crystal	case	functional	remark	result
bare AlN(10-10)	ordered monolayer of the phosphonic acid C6H2F5O3P (R-PO(OH)2 → RPO3H* + H*, R = pentafluorophenyl, H* on a surface anion), 3.24 molecules per nm², 2 per cell	r²SCAN+rVV10 on rev-vdW-DF2 geometries	not checked against measurements; protons moved, so the layer isn't quite the equation's product	reaction energy per molecule (from the uncoated surface and the gas, negative if favourable) -7.44 eV
uncoated GaN(10-10) substrate	ordered monolayer of the phosphonic acid C6H7O3P (R-PO(OH)2 → RPO3H* + H*, R = phenyl, H* on a surface anion), 2.43 molecules per square nanometre, with 2 in the computational cell	BEEF-vdW on rev-vdW-DF2 geometries	not checked against measurements; protons moved, so the layer isn't quite the equation's product	reaction energy per molecule (from the uncoated surface and the gas, negative if favourable) -4.95 eV
bare rutile SnO2(110)	ordered monolayer of the carboxylic acid C13H23F3O2 (R-COOH → RCOO* + H*, R = 12,12,12-trifluorododecyl, H* on a surface anion), 4.66 molecules per nm², 2 per cell	optB88-vdW on rev-vdW-DF2 geometries	not checked against measurements; sensitive to the slab's thickness; not every molecule is bonded to the surface; protons moved, so the layer isn't quite the equation's product	reaction energy per molecule (from the uncoated surface and the gas, negative if favourable) -3.30 eV
clean aluminum (111) surface	ordered monolayer of the sulfonic acid C6H6O3S (R-SO3H → RSO3* + ½ H2, R = phenyl), 4.15 molecules per square nanometre, with 2 in the computational cell	optB88-vdW on rev-vdW-DF2 geometries	not checked against measurements; a thicker slab binds a little more weakly	reaction energy per molecule (from the uncoated surface and the gas, negative if favourable) -2.54 eV
clean rhodium (111) surface	ordered monolayer of the phosphonic acid C18H39O3P (R-PO(OH)2 → RPO3H* + ½ H2, R = octadecyl), 3.22 molecules per square nanometre, with 1 in the computational cell	rev-vdW-DF2	not checked against measurements	reaction energy per molecule (from the uncoated surface and the gas, negative if favourable) -2.80 eV; reaction energy per area (from the uncoated surface and the gas, negative if favourable) -9.0 eV/nm²; work function of the uncoated surface 5.46 eV
bare TiC(100)	ordered monolayer of the carboxylic acid C7H6O2 (R-COOH → RCOO* + ½ H2, R = phenyl), 4.29 molecules per nm², 2 per cell	optB88-vdW on rev-vdW-DF2 geometries	not checked against measurements	reaction energy per molecule (from the uncoated surface and the gas, negative if favourable) -1.65 eV
clean iridium (111) surface	ordered monolayer of the thiol C10H5F17S (R-SH → RS* + ½ H2, R = 1H,1H,2H,2H-perfluorodecyl), 2.24 molecules per square nanometre, with 1 in the computational cell	optB88-vdW on rev-vdW-DF2 geometries	not checked against measurements; a thicker slab probably binds a little more strongly	reaction energy per molecule (from the uncoated surface and the gas, negative if favourable) -2.77 eV
bare RuAl(110)	ordered monolayer of the thiol C11H24S (R-SH → RS* + ½ H2, R = undecyl), 3.19 molecules per nm², 2 per cell	rev-vdW-DF2	not checked against measurements; r2SCAN+rVV10's magnetism here may be an artefact	reaction energy per molecule (from the uncoated surface and the gas, negative if favourable) -2.99 eV; reaction energy per area (from the uncoated surface and the gas, negative if favourable) -9.5 eV/nm²; work function of the uncoated surface 4.97 eV
bare α-Al2O3(0001)	ordered monolayer of the carboxylic acid C7HF5O2 (R-COOH → RCOO* + H*, R = pentafluorophenyl, H* on a surface anion), 2.56 molecules per nm², 1 per cell	optB88-vdW on rev-vdW-DF2 geometries	not checked against measurements	reaction energy per molecule (from the uncoated surface and the gas, negative if favourable) -2.95 eV
clean copper (100) surface	ordered monolayer of the alkyne C12H5F17 (R-C≡CH → RCC* + ½ H2, R = 1H,1H,2H,2H-perfluorodecyl), 3.16 molecules per square nanometre, with 1 in the computational cell	r²SCAN+rVV10 on rev-vdW-DF2 geometries	not checked against measurements	reaction energy per molecule (from the uncoated surface and the gas, negative if favourable) -2.31 eV; work function of the uncoated surface 4.66 eV
bare rutile TiO2(110)	ordered monolayer of the phosphonic acid C7H9O3P (R-PO(OH)2 → RPO3H* + H*, R = benzyl, H* on a surface anion), 5.23 molecules per nm², 2 per cell	rev-vdW-DF2	not checked against measurements; sensitive to the slab's thickness; not every molecule is bonded to the surface; protons moved, so the layer isn't quite the equation's product	reaction energy per molecule (from the uncoated surface and the gas, negative if favourable) -2.05 eV; reaction energy per area (from the uncoated surface and the gas, negative if favourable) -10.7 eV/nm²
clean platinum (111) surface	ordered monolayer of the sulfonic acid C10H5F17O3S (R-SO3H → RSO3* + ½ H2, R = 1H,1H,2H,2H-perfluorodecyl), 3.75 molecules per square nanometre, with 1 in the computational cell	optB88-vdW on rev-vdW-DF2 geometries	not checked against measurements; includes a rearrangement of the surface	reaction energy per molecule (from the uncoated surface and the gas, negative if favourable) -1.77 eV